C4H4Br2 (P-1, no. 2), lattice fixed to that of C4H4I2
functional: LDA
calculated band gap: 2.8 eV

Cu7TlO4 (C2/m, no. 12)
functional: PBEsol0
calculated smallest direct gap: 2.353 eV

Au3Pd4Cr (I4/mmm, no. 139)
functional: PET-OMat-S (machine-learned potential)
formation enthalpy: -0.1 eV/atom

In3NiAg12 (P4/mmm, no. 123), +2.4% [001] uniaxial strain, lateral dimensions fixed
functional: MACE-MPA-0 (machine-learned potential)
energy difference ΔE with respect to the unstrained lattice: 2.756 meV/atom
uniaxial stress σ (positive in tension): 1.955 GPa

Hg4Se3S (P-1)
functional: HSE06+D3(BJ)
median energy of optical excitations: 5.102 eV

Ni11Ir (P-62m, no. 189)
functional: r²SCAN
volume: 11 Å³ per atom

Nb2Ni (P4/nmm)
functional: optPBE-vdW
volume: 16 Å³ per atom

WV (R-3m, no. 166)
functional: HSE06
near-Fermi-level density of states (DOS, window half-width ≈ 0.2 eV): 0.739 states/eV per atom
average Fermi velocity: 6.412 10⁵ m/s
total energy with respect to the Cmmm structure: 380.2 meV/atom

antiperovskite Co3FeN
functional: PET-OMat-S (machine-learned potential)
volume: 10 Å³ per atom

AgCo6Ni (P4/mmm, no. 123), pressurized to 3 GPa
functional: EAM (force field)
volume: 12 Å³ per atom

PtRh2Y3 (P4/mmm, no. 123)
functional: WC
volume: 20 Å³ per atom

Pt4WMoSi6 (Pm, no. 6), biaxially strained by -3% in the (001) plane, cell otherwise fixed
functional: optB88-vdW
near-Fermi-level density of states (DOS, window half-width ≈ 0.4 eV): 0.209 states/eV per atom